Computed values

Q: What does r2SCAN meta-GGA give for ZnMg2O3 (space group Cc, No. 9)?
A: The mean Bader atomic volume of magnesium is 5.0 Å3, the mean Bader atomic volume of zinc is 11.0 Å3 and the mean Bader atomic volume of oxygen is 16.6 Å3.

Task: estimate the r²SCAN+U result for CrAl2O5 (space group Cmcm, No. 63).
Answer: VB1–VB2 splitting in the spin channel of the VBM 0.17 eV

Task: estimate the r2SCAN meta-GGA result for half-Heusler BiRhHf.
Answer: mean Bader atomic volume of hafnium 15.6 Å3, mean Bader atomic volume of rhodium 22.4 Å3 and mean Bader atomic volume of bismuth 26.9 Å3

Task: estimate the r²SCAN+rVV10 result for Rb2P2S6 (space group Immm).
Answer: modulus of rigidity 8.4 GPa, modulus of elasticity 21.1 GPa, Poisson's ratio ν 0.26, mass per unit volume 2.65 g/cm³, bulk modulus under hydrostatic loading 13.9 GPa and universal elastic anisotropy index 1.4

Q: What does HSE06 hybrid DFT give for Ba2PAt (space group R-3m)?
A: The theoretical E_g (direct) is 1.97 eV, the theoretical band-gap energy (incl. SOC) is 1.91 eV and the theoretical minimum direct band gap with spin-orbit coupling is 1.91 eV.

Task: estimate the r²SCAN+rVV10 shifted to the HSE06 gap result for ordered KI0.5Cl0.5 (space group R-3m, No. 166).
Answer: ordinary index n_o at 589 nm (E ⊥ c) 1.68 and refractive index along the c axis at 589 nm 1.69

Q: What does r²SCAN+rVV10 give for BiAlS3 (space group P21/c)?
A: The effective mass of electrons is 1.20 m₀.

Q: What does r2SCAN meta-GGA give for Ti4CaO9 (space group P4/n, No. 85)?
A: The modulus of rigidity is 45.3 GPa, the modulus of elasticity is 99.6 GPa, the Poisson's ratio ν is 0.10, the mass per unit volume is 3.66 g/cm³, the bulk modulus under hydrostatic loading is 31.6 GPa and the universal elastic anisotropy index is 2.9.

Q: What does r²SCAN+U+rVV10 give for Ti2FrBr7 (space group P21/m, No. 11)?
A: The magnetization M is 0.0 Bohr magnetons per atom.

Task: estimate the r2SCAN meta-GGA result for AuPdMg2 (space group Fm-3m, No. 225).
Answer: reflectivity for light of wavelength 450 nm 68 %, reflectivity for light of wavelength 550 nm 61 %, reflectivity for light of wavelength 633 nm 77 % and reflectivity for light of wavelength 650 nm 80 %

Q: What does r²SCAN+rVV10 give for Y8Au3Te4Se (space group R-3m)?
A: The L* value is 60, the CIELAB a* (+ red, − green) is -5, the CIELAB b* is 0.00 and the chroma (C*_ab) is 5.

Q: What does r2SCAN meta-GGA give for ZrV5Mo6 (space group Immm)?
A: The real part ε_1 of the complex permittivity for 633 nm light is -2.2 and the ε″(633 nm) is 29.

Q: What does r2SCAN meta-GGA give for AgRh2Ba5 (space group I4/mcm, No. 140)?
A: The interband contribution to ε_2 at 3 eV is 9.1 and the interband contribution to ε_2 at 5 eV is 2.6.

Task: estimate the r²SCAN+rVV10 result for AuAgTe2 (space group Immm, No. 71).
Answer: absorption cross section per unit volume of a small sphere in water from 400 to 700 nm 18 μm²/μm³ and absorption cross section per unit volume of a small sphere in water from 700 to 1350 nm 8.0 μm²/μm³

Task: estimate the r2SCAN meta-GGA result for PbRbFr2F6 (space group Fm-3m, No. 225).
Answer: avg. Bader charge (Fr) 0.94 e, avg. Bader charge (Rb) 0.90 e, avg. Bader charge (Pb) 1.95 e and avg. Bader charge (F) -0.79 e

Q: What does HSE06 hybrid DFT give for FrPaS3 (space group Pm-3m)?
A: The theoretical E_g (direct) is 2.08 eV, the theoretical band-gap energy (incl. SOC) is 1.83 eV and the theoretical minimum direct band gap with spin-orbit coupling is 1.83 eV.